underdense amorphous InGaZnO₄ of density 5.53 g/cm³, In atom (neighbours O at 2.10, 2.10, 2.19, 2.21, 2.22 and 2.35 Å; nearest metal In at 3.23 Å; 4.65 Å from the defect) at an O vacancy with one H 2.4 Å away (charge 0; as H on metal; the missing O was bonded to 2 In and 1 Zn; the metals nearest to the vacant site are In at 1.9 Å, In at 2.3 Å, Zn at 2.4 Å, In at 3.2 Å and Zn at 3.3 Å); LAK on r2SCAN geometries (remark: not checked against measurements; a learned potential made the glass; the isotropic part lacks core polarization; this form is never the stable one in HSE06); ¹¹⁵In Fermi contact hyperfine coupling: 62.5 MHz; A_min(¹¹⁵In) (hyperfine principal value of smallest magnitude): 61.2 MHz; second-strongest principal hyperfine coupling to the indium-115 nucleus: 62.0 MHz; largest-magnitude principal value of the ¹¹⁵In hyperfine tensor: 64.2 MHz